Computed values

Formula & System & Theory & Remark & Result \\
\hline
RuAl(110) with 4.0 F per nm² on its terrace & etch step *RuF2 + *F → RuF3(g) (the Ru is an adatom, and takes F from the terrace), 1.00 nm² cell & r2SCAN+rVV10 & not checked against measurements; r2SCAN+rVV10's magnetism here may be an artefact & reaction energy to the adsorbed product in its most stable configuration found 0.21 eV \\
CH3C(CH)O(ads) → CH3CCH(ads) + O(ads) on Al-terminated NiAl(100) & - & optB88-vdW//rev-vdW-DF2 & not checked against measurements & surface reaction energy ΔE, each adsorbate in its own cell -0.94 eV \\
the reaction CH3C* → CH2C* + H* on Ir(100) & - & r2SCAN+rVV10//rev-vdW-DF2 & not checked against measurements & surface reaction energy ΔE, each adsorbate in its own cell 0.00 eV \\
SiClI* → SiI* + Cl* on Si-terminated HfSi(210) (b < c < a) & - & optB88-vdW//rev-vdW-DF2 & not checked against measurements & surface reaction energy ΔE, each adsorbate in its own cell -0.30 eV \\